Computed values

TiSiC₂ in R3m / LDA / reciprocal of the direction-averaged inverse hole effective mass: 1.360 m_0